Crystal	Space group	experiment	Functional	Remark	Calculated band gap [eV]
zinc phosphorus trisulfide	#12	optical gap 3.4 eV	B3LYP	it relaxed far from the starting structure	3.36
CrLiGe2O6 pyroxene	-	-	HSE06	-	4.61